Calculated properties

hydroxylated monoclinic HfO2(-111), with 2.3 terminal OH and 2.3 bridging OH per nm², N atom (in C4H12N2Sn; bonded to 2 C and Sn, and to Hf of the surface) of the adsorbed product of the step O-H* + O-Sn(NMe2)3* → (O)2Sn(NMe2)2* + HNMe2 (earlier: Sn(NMe2)4 binds at O-H and loses NMe2 as HNMe2), coverage 0.76 per nm² / r2SCAN ΔSCF on r2SCAN+rVV10 geometries (remark: its lab check passed, but had no case like this; the product may have lower forms) / N 1s core-level binding energy (CLBE, from the surface's pre-adsorption vacuum level, aligned to one measured peak): 403.65 eV
NH2- and NH-covered beta-phase Si3N4(0001) (6.0 and 6.0 per nm², respectively), surface N atom (bonded to H and Si, and to Si of the adsorbate; donating an H bond to N; level with the adsorbate-free surface's top heavy atom) beside the adsorbed product of the step N-SiH(NMe2)2* + N2H4 → N-SiH(NMe2)(NHNH2)* + HNMe2 (earlier: SiH(NMe2)3 binds at N-H and loses NMe2 as HNMe2), coverage 0.67 per nm² / r2SCAN ΔSCF on r2SCAN+rVV10 geometries (remark: its lab check passed, but had no case like this; the product may have lower forms) / N 1s core-level binding energy (CLBE, from the surface's pre-adsorption vacuum level, aligned to one measured peak): 401.34 eV / N 1s binding energy shift relative to the substrate peak: 0.92 eV / N 1s initial-state shift vs. the substrate line: 0.47 eV / core-hole screening contribution to the N 1s BE shift relative to the substrate signal: 0.45 eV
hydroxylated anatase TiO2(001), with 4.7 terminal OH per nm², N atom (bonded to 2 C, and to Ti of the surface) of intact adsorbed pyridine, coverage 0.78 per nm² / PBEsol ΔSCF on r2SCAN+rVV10 geometries (remark: the real surface's full reconstruction is left out) / N 1s core-level binding energy (CLBE, from the surface's pre-adsorption vacuum level, aligned to one measured peak): 405.04 eV
clean Ir(111), N atom (in C2H6N; bonded to 2 C, and to 2 Ir of the surface) of the adsorbed product of the step Ti(NMe2)3* → Ti(NMe2)2* + NMe2* (earlier: Ti(NMe2)4 dissociates at its bond to NMe2), coverage 0.98 per nm² / r2SCAN ΔSCF on r2SCAN+rVV10 geometries (remark: its lab check passed, but had no case like this; the product may have lower forms) / BE(N 1s) relative to the Fermi edge with single-line experimental calibration: 398.68 eV